DFT results

Sn5Ge3Si6 [P1, no. 1], neutral antisite germanium on the silicon sublattice (Ge_Si) (next to 1 Ge and 3 Sn), 28-atom cell, from the pure elements by HSE06 (remark: doubtful: it includes the strain energy of another functional's geometry) -> defect formation energy -0.13 eV
VMo [Fd-3m, no. 227], neutral vanadium vacancy (Vac_V), 32-atom cell, V-rich by vdW-DF3-opt2 (remark: doubtful: it includes the strain energy of another functional's geometry) -> defect formation energy 3.52 eV
YRu6As4 [P-6m2, no. 187], neutral yttrium self-interstitial (Y_i), 33-atom cell, from the pure elements by GGA-PBEsol -> defect formation energy 5.17 eV
Si8C7Ge [Pmm2, no. 25], neutral silicon vacancy (V_Si) (site 4 of 6), 32-atom cell, from the pure elements by GGA-PBEsol -> defect formation energy 6.04 eV
KCr3S5 [C2/m, no. 12], neutral sulfur vacancy (V_S) (site 4 of 5), 36-atom cell, from the pure elements by r²SCAN (remark: not the ground state) -> defect formation energy 3.11 eV
ZrPdIn5 [P4/mmm, no. 123], neutral indium self-interstitial (In_i), 28-atom cell, from the pure elements by GGA-PBEsol -> defect formation energy 1.86 eV
Hf3MnN [Cmcm, no. 63], neutral manganese vacancy (V_Mn), 30-atom cell, from the pure elements by r²SCAN (remark: doubtful: a missing or small moment may come from starting with too little spin, or none) -> defect formation energy 0.86 eV
TaWGeSi3 [P4mm, no. 99], neutral antisite tungsten on the tantalum sublattice (W_Ta), 24-atom cell, from the pure elements by GGA-PBEsol -> defect formation energy 0.33 eV
Pb5SnSe3Te3 [Cm], neutral Sn-on-Te antisite (site 1 of 3), 36-atom cell, from the pure elements by optB88-vdW (remark: doubtful: it includes the strain energy of another functional's geometry) -> defect formation energy 1.96 eV
Ta2Ru5Al3 [P-1, no. 2], neutral ruthenium vacancy (V_Ru) (site 2 of 3), 30-atom cell, from the pure elements by PET-MAD-S 1.6 (machine-learned potential) -> defect formation energy 2.60 eV
TaW2MoGe8 [Pm], neutral Ge vacancy (site 5 of 8), 24-atom cell, from the pure elements by AM05 (remark: doubtful: it includes the strain energy of another functional's geometry) -> defect formation energy 2.05 eV
Au9CuIn2 [P4/mmm], neutral Au interstitial, 24-atom cell, from the pure elements by GGA-PBEsol -> defect formation energy 2.38 eV
Au12CuIn3 [Amm2, no. 38], neutral indium vacancy (V_In) (site 2 of 2), 32-atom cell, from the pure elements by vdW-DF3-opt1 (remark: doubtful: it includes the strain energy of another functional's geometry) -> defect formation energy 1.29 eV
Pd7Cu [Fm-3m], neutral Pd vacancy (next to 2 Cu and 10 Pd), 32-atom cell, Pd-rich by r²SCAN (remark: doubtful) -> defect formation energy 1.27 eV
Zr2TiS6 [P-3m1, no. 164], neutral sulfur vacancy (V_S) (site 1 of 3), 36-atom cell, from the pure elements by r²SCAN+D3(BJ) -> defect formation energy 2.42 eV
ScTiCu4Al2 [Fddd, no. 70], neutral copper vacancy (V_Cu), 32-atom cell, from the pure elements by LDA (remark: doubtful: it includes the strain energy of another functional's geometry) -> defect formation energy 1.19 eV